Simulation summary

Q: What does r2SCAN meta-GGA give for the (0001) facet of rhombohedral scandium zirconate (R-3, no. 148)?
A: The E_ads(H2O) on a metal or metalloid ion is -0.74 eV, the E_ads(CO) on a metal or metalloid ion is -0.31 eV and the cation-site adsorption energy of CO relative to that of H2O is 0.44 eV.